We ran optB88-vdW//rev-vdW-DF2 on Ru(CH3)* → Ru(CH2)* + H* on Ru(0001) (remark: this method puts whole depositions too far uphill) and found that its reaction energy at infinite separation of the adsorbed species is 0.02 eV.

When the reaction TaCl5 → TaCl4* + Cl* (dissociative adsorption) on bare Mo(110) (1.12 nm² cell) is calculated with RPBE//r2SCAN+rVV10 (remark: not checked against measurements; other bonds change too), the ΔE_rxn from the separated reactants to the product is -2.84 eV.

We ran HSE06-D3(BJ)//r2SCAN+rVV10 on the reaction O-AlMe2* + OH → O-AlMe(CH2)* + H2O (hydrogen abstraction by a radical; following O-H* + AlMe3 → O-AlMe2* + CH4; the grafted Al is bonded to one O and one OH of the surface) on (101) surface of α-cristobalite SiO2 with 4.9 Q³ silanols per nm² (1.63 nm² cell) (remark: not checked against measurements) and found that its ΔE_rxn (separated reactants → separated products) is -0.84 eV, its reaction energy ΔE from non-interacting reactants to adsorbed products, desorption not included is -1.01 eV and its E_des of the gas-phase product is 0.17 eV.

We ran RPBE//r2SCAN+rVV10 on the etch step (*Si)2SiCl2 + F2(g) → (*Si)SiCl2F + *SiF (F2 breaking the Si-Si back bond; once the site has reacted with 1 Cl2) on Si(111) terminated with one Cl per outermost Si atom (1.15 nm² cell) (remark: not checked against measurements; an adsorbed atom starts beneath the surface; includes the strain of a crowded layer; other bonds change too) and found that its ΔE from the separated reactants to the product is -6.69 eV.

When the reaction Ru(tmm)(CO)3 → Ru(tmm)(CO)2* + CO* (Ru(tmm)(CO)3 = tricarbonyl(trimethylenemethane)ruthenium) at a full inhibitor layer of CF3COOH (bound by CF3COOH → C2O2F3* + ½ H2; 6.1 per nm²), less one molecule per cell, on Cu (111), bare (1.48 nm² cell) is calculated with r2SCAN+rVV10 (remark: not checked against measurements; a surface atom is drawn up, over an unknown barrier; the inhibitors move aside, over an unknown barrier), the ΔE, separated reactants → adsorbed products is 0.96 eV.